the gas-phase dissociation SiHFClBr⁺ → SiHClBr⁺ + F by ωB97M-V//ωB97X-D3(BJ) (remark: not checked against measurements) → dissociation energy at 0 K 3.28 eV
a-Si3N4 with an areal density of 4.3 per nm² for NH2 and 4.3 per nm² for NH, reaction NH2* + BuSH → SBu* + NH3 (BuSH = butanethiol), 1.16 nm² surface unit cell, gas-phase pressure of 10 Pa by transition-state theory on ωB97M-V//r2SCAN+rVV10 (remark: r2SCAN+rVV10 missed its lab check on sticking probabilities; its edge-sharing tetrahedra may be unusually reactive; one patch of a glass that a learned potential made; the slab has a lower form) → log10 of the net rate per site in s⁻¹, ignoring competing reactions (150 °C) -6.8, log10 of the net rate per site in s⁻¹, ignoring competing reactions (250 °C) -5.8, log10 of the net rate per site in s⁻¹, ignoring competing reactions (350 °C) -5.1, log10 of the net rate per site in s⁻¹, ignoring competing reactions (450 °C) -4.6
Sc-doped ZnO (P63mc, 2.78% of Zn sites substituted, 1.2×10²¹ cm⁻³), neutral dopants arranged periodically, fixed undoped r2SCAN cell, without spin-orbit interaction by HSE06 on r2SCAN geometries (remark: not checked against measurements) → Fermi level above the conduction band edge 1.185 eV
the gas-phase reaction Al(CH3CH(CH2)CH3)I2 → Al(CH3)I2 + CH3CHCH2 by CCSD(T)//PBE0-D3(BJ) (remark: the same calculation in ωB97M-V missed its lab check on main-group barriers) → activation enthalpy at 298 K (one step) 153.7 kJ/mol